Simulation summary

crystal, space group, functional, result
PdCu3Au3In5, P3m1, PET-OMat-S (machine-learned potential), wavenumber of the lowest-lying optical phonon at the Brillouin zone centre (negative if imaginary) -26.13 cm⁻¹
Mn5Mo2, I4/mmm, PET-OMat-S (machine-learned potential), wavenumber of the lowest-lying optical phonon at the Brillouin zone centre (negative if imaginary) 94.28 cm⁻¹
SrNiZnSi, R3m, SevenNet-l3i5 (machine-learned potential), wavenumber of the lowest-lying optical phonon at the Brillouin zone centre (negative if imaginary) 92.14 cm⁻¹
HfSi5N8, I-4, PBEsol, wavenumber of the lowest-lying optical phonon at the Brillouin zone centre (negative if imaginary) 48.46 cm⁻¹; average high-frequency dielectric constant 5.313; mean long-wavelength refractive index 2.305; double refraction (ne − no) 0.023
Co2Pt5Ni3, C2/m, PET-OMat-S (machine-learned potential), wavenumber of the lowest-lying optical phonon at the Brillouin zone centre (negative if imaginary) 74.13 cm⁻¹
Pt2FeCo, Imm2, LDA, wavenumber of the lowest-lying optical phonon at the Brillouin zone centre (negative if imaginary) -66.55 cm⁻¹
TaVCo3Cu, R3m, PET-OMat-S (machine-learned potential), wavenumber of the lowest-lying optical phonon at the Brillouin zone centre (negative if imaginary) -34.71 cm⁻¹
TiZnAl, P6_3/mmc, PET-OMat-S (machine-learned potential), wavenumber of the lowest-lying optical phonon at the Brillouin zone centre (negative if imaginary) 91.65 cm⁻¹
Ti3Ir4, I4/mmm, PET-OMat-S (machine-learned potential), wavenumber of the lowest-lying optical phonon at the Brillouin zone centre (negative if imaginary) 31.79 cm⁻¹
In2Si, Fm-3m, r²SCAN, wavenumber of the lowest-lying optical phonon at the Brillouin zone centre (negative if imaginary) 104.1 cm⁻¹
WPt7, Fm-3m, MACE-MPA-0 (machine-learned potential), wavenumber of the lowest-lying optical phonon at the Brillouin zone centre (negative if imaginary) 57.13 cm⁻¹
SrPd3Ge, Imma, PET-OMat-S (machine-learned potential), wavenumber of the lowest-lying optical phonon at the Brillouin zone centre (negative if imaginary) 51.43 cm⁻¹
Ca2ZrTiO6, P4/mmm, rigid-ion Morse (force field), wavenumber of the lowest-lying optical phonon at the Brillouin zone centre (negative if imaginary) -36.34 cm⁻¹
YCo2In, P6_3/mmc, MACE-MPA-0 (machine-learned potential), wavenumber of the lowest-lying optical phonon at the Brillouin zone centre (negative if imaginary) 77.59 cm⁻¹
Ti2N2O, P-3m1, PBEsol, wavenumber of the lowest-lying optical phonon at the Brillouin zone centre (negative if imaginary) 132.6 cm⁻¹
M-carbon (C), C2/m, PET-OMat-S (machine-learned potential), wavenumber of the lowest-lying optical phonon at the Brillouin zone centre (negative if imaginary) 462.4 cm⁻¹